Co₄PdPt₃ [I4/mmm]
functional: HSEsol
remark: doubtful: it relaxed to a cell whose proportions differ from the given one's by over 8%
calculated band gap: 0.00 eV